{"formula": "HfZr2C3", "sg": "No. 164", "case": "(11-22) surface plane, sites: 1", "xc": "RPA, on RPBE's structures", "RPA adsorption energy of H [eV]": -1.60}